formula	system	theory	remark	C_Q(¹⁷O) [MHz]	EFG asymmetry parameter η
amorphous InGaZnO4 of low density (4.75 g/cm³)	O atom (bonded to 1 Ga and 2 Zn at 1.81 to 1.92 Å) (the higher in coupling of 2 such), defect-free, quenched sample 4	r2SCAN	such values missed their lab check; a learned potential made the glass	4.83	0.69